* Ti-doped polar orthorhombic Hf0.5Zr0.5O2 (Pca2₁) with Ti on 6.25% of cation sites, (111) film at -1% biaxial strain, one quasi-random Hf15Zr15Ti2O64 cell, single domain, axis 1 the long one and 3 along the polarization as counted from fluorite: r2SCAN+rVV10 (remark: not checked against measurements) d33,f (clamped film, out-of-plane) -2.24 pm/V
* polar o-phase of Hf0.5Zr0.5O2 (space group Pca2_1) doped with W at 12.5% of cation sites and charge-balanced by vacancies on 6.25% of cation sites, stress-free, one quasi-random Zr14Hf12W4O64 cell, single domain, axis 1 the long one and 3 along the polarization as counted from fluorite: r2SCAN+rVV10 (remark: not checked against measurements; the polar phase is strongly distorted; functionals disagree widely) clamped-film piezoelectric coefficient d33,f along c -3.72 pm/V
* polar Pca2₁ phase of ZrO2 with 6.25 cat.% Mg and compensating vacancies on 3.12% of O sites, (001) film at +2% biaxial strain, one quasi-random Zr30Mg2O62 cell, single domain, axis 1 the long one and 3 along the polarization as counted from fluorite: DFT (PBEsol) (remark: not checked against measurements) d33,f (clamped film, out-of-plane) -4.99 pm/V
* wurtzite AlN containing 4.17 at.% boron relative to total cations, (0001) film at +3% biaxial strain, one quasi-random Al46B2N48 cell, single domain: r2SCAN meta-GGA (remark: the same calculation in r2SCAN+rVV10 missed its lab check) d33,f (clamped film, out-of-plane) 6.86 pm/V
* wurtzite Al0.75Sc0.25N with B on 8.33% of the cation sites, (0001) film at -3% biaxial strain, one quasi-random Al32Sc12B4N48 cell, single domain: DFT-LDA (remark: the same calculation in r2SCAN+rVV10 missed its lab check) d33,f (clamped film, out-of-plane) 5.90 pm/V
* polar Pca2₁ phase of Hf0.5Zr0.5O2 with 3.12 cat.% Sr and compensating vacancies on 1.56% of O sites, (111) film at +2% biaxial strain, one quasi-random Zr16Hf15SrO63 cell, single domain, axis 1 the long one and 3 along the polarization as counted from fluorite: r2SCAN meta-GGA (remark: not checked against measurements) d33,f (clamped film, out-of-plane) -1.46 pm/V
* wurtzite GaN, (0001) film at -3% biaxial strain, single domain: r2SCAN meta-GGA (remark: not checked against measurements) d33,f (clamped film, out-of-plane) 0.93 pm/V
* wurtzite ZnO with Mg on 66.7% of the cation sites, (0001) film at +2% biaxial strain, one quasi-random Mg32Zn16O48 cell, single domain: r2SCAN+rVV10 (remark: this method missed its lab check) d33,f (clamped film, out-of-plane) 24.63 pm/V
* wurtzite AlN with 8.33% Ca and 8.33% Hf on the cation sublattice, (0001) film at +2% biaxial strain, one quasi-random Al40Ca4Hf4N48 cell, single domain: r2SCAN+rVV10 (remark: this method missed its lab check) d33,f (clamped film, out-of-plane) 9.20 pm/V
* wurtzite AlN with 8.33% Mg and 8.33% Ti on the cation sublattice, (0001) film at +2% biaxial strain, one quasi-random Al40Mg4Ti4N48 cell, single domain: DFT-LDA (remark: the same calculation in r2SCAN+rVV10 missed its lab check) d33,f (clamped film, out-of-plane) 11.29 pm/V
* polar Pca2₁ phase of ZrO2 with 6.25 cat.% La and compensating vacancies on 1.56% of O sites, (001) film at +1% biaxial strain, one quasi-random Zr30La2O63 cell, single domain, axis 1 the long one and 3 along the polarization as counted from fluorite: r2SCAN meta-GGA (remark: not checked against measurements) d33,f (clamped film, out-of-plane) -5.39 pm/V
* polar o-phase of HfO2 (Pca2₁), (101) film at 0% biaxial strain, single domain, axis 1 the long one and 3 along the polarization as counted from fluorite: DFT-LDA (remark: not checked against measurements) d33,f (clamped film, out-of-plane) -2.92 pm/V